First-principles data

compound; space group; method; elastic Debye temperature θD [K]
YCoH6; R-3m; rVV10; 583.9
MgCd5S2Te4; No. 156; HISS; 188.1
aluminium niobate; No. 109; PBEsol; 717.4
Ti2GaSn; No. 119; HSE06; 420.9